DFT results

the reaction CH3CH2I* → CH2CH2I* + H* on Mo(110) precovered with 10.7 F per nm², 1.12 nm² cell
functional: optB88-vdW//rev-vdW-DF2
remark: the same calculation in rev-vdW-DF2 missed its lab check on clean surfaces' barriers; the layer has a lower arrangement that the search missed; the barrier may be too high, as the path starts above the reactants' lowest state; the layer rearranges into a higher form than its reference, and a lower one may exist; the clean surface's value is doubtful
ΔΔE_TS (covered − clean, each vs. gas phase): 1.31 eV